| Compound | Space group | Case | Theory | Result | experimental value |
|---|---|---|---|---|---|
| Ca₃CrN₃(001) surface | Cmcm, #63 | film thickness 10.0 Å | HSE06 hybrid DFT | largest local magnetic moment (spin contribution) 0.880 μB | - |
| AlB2-type TaB₂(112̄0) surface | P6/mmm, #191 | film thickness 9.3 Å | r2SCAN meta-GGA | workfunction 4.7 eV | TaB2 (P6/mmm): work function = 4.09 eV (298 K) |
| Na₂ScSbS₄ | P2/m, #10 | - | PET-OMat-S+D3(BJ) (machine-learned potential) | G_VRH 36.79 GPa; Young's modulus E in the Hill approximation 89.35 GPa; highest Gamma-point phonon wavenumber of the calculated cell 303.8 1/cm; νH 0.214; polycrystalline longitudinal sound velocity 5.449 km/s; transverse wave speed cT in a polycrystalline solid 3.286 km/s | - |
| SnGeSeTe(112̄0) surface | R3m, #160 | film thickness 8.4 Å | DFT (PBEsol) | electron affinity χ 4.1 eV | - |
| SrCa₃Cu₄ | P3m1, #156 | Sc_{Ca} (site 3 of 3), 1 of 12 replaced | DFT (PBEsol) | D(E) averaged from about 0.4 eV below to about 0.4 eV above EF 0.648 states/eV per atom | - |
| FePd₂Ni₅ | Pbam, #55 | Al_{Fe}, 1 of 4 replaced | HISS | D(E) averaged from about 0.4 eV below to about 0.4 eV above EF 0.208 states/eV per atom; spin polarization near the Fermi level -21.56 %; M_tot per cell 30.34 μB; largest local magnetic moment (spin contribution) 3.523 μB | - |
| Ta2Fe3Ga | P63/mmc | (10-10) surface, 12.5 Å film | r2SCAN meta-GGA | specific surface energy 3.0 J/m^2 | - |
| MoCrC₂ | P3̄m1, #164 | vanadium on the chromium site (site 1 of 2), 1 of 8 replaced | MACE-MPA-0 (machine-learned potential) | substitutional energy -0.9 eV | - |
| Ru4Rh5 | I4/mmm | (110) surface, 11.3 Å film | vdW-DF3-opt1 | workfunction 5.4 eV | - |
| Hf₃ZrS₅Te₃ | P3m1, #156 | neutral Sᵢ, 48 atoms per supercell, pure elements as reference | r²SCAN+D3(BJ) | E_f 1.2 eV | - |
| SrPb₄Se₄S | Immm, #71 | - | BEEF-vdW | atomic volume 30 A^3/atom | - |
| Sc₃Rh₄Cu(101̄0) surface | R3̄m, #166 | film thickness 3.8 Å | HSE06 hybrid DFT | workfunction 3.7 eV | - |
| CaZrP | P4/nmm | (100) surface, 10.3 Å film | r²SCAN+SOC | D(E) averaged from about 0.2 eV below to about 0.2 eV above EF 0.563 states/eV per atom | - |
| BaSrF₂ | R3̄m, #166 | - | DFT (PBEsol) | incompressibility 37 GPa | - |
| Hf₂RhNiCu₂Al₂ | P4̄m2, #115 | neutral Hf_{Rh}, 32 atoms/cell | DFT (PBEsol) | D(E) averaged from about 0.4 eV below to about 0.4 eV above EF 0.576 states/eV per atom | - |
| Rb2SbSnH | P21/m | - | HSE06 hybrid DFT | mean interatomic distance between antimony and its 2 nearest neighbouring atoms 2.904 Å | - |